{"compound": "CdZnO2", "space_group": "P2", "system": "Ga-on-Cd substitution (site 2 of 2), 1 in 6", "method": "r2SCAN", "substitution energy [eV]": -1.3}
{"compound": "Cd4HgSeTe4", "space_group": "Imm2", "method": "r2SCAN", "elastic Debye temperature [K]": 157.5}
{"compound": "RbO2F2 (100) surface", "space_group": "C2/m", "system": "10.0 Å film", "method": "HSEsol", "calculated band gap [eV]": 0.0}
{"compound": "V11Fe (001) surface", "space_group": "Immm", "system": "6.2 Å film", "method": "r2SCAN", "mean distance to the nearest neighbour [Å]": 2.485, "distance between the film's outermost nuclei [Å]": 4.071, "shortest distance between two atoms [Å]": 2.461}